Calculated properties

## α-cristobalite SiO2(101) with 4.9 single silanols per nm², reaction O-Ti(C5H5)(NMe2)2* + H2O → O-Ti(C5H5)(NMe2)(OH)* + HNMe2 (co-reactant's ligand exchange; following O-H* + TiCp(NMe2)3 → O-Ti(C5H5)(NMe2)2* + HNMe2; the grafted Ti is bonded to one O of the surface), 1.63 nm² cell
r2SCAN+rVV10 results
TS bond length of the new Ti-O bond: 2.24 Å
TS bond length of the new H-O bond: 1.60 Å
TS bond length of the new H-N bond: 1.42 Å
transition-state O-H bond length, shorter of the two bonds broken: 0.99 Å
transition-state O-H bond length, longer of the two bonds broken: 1.11 Å
TS bond length of the scissile Ti-N bond: 2.09 Å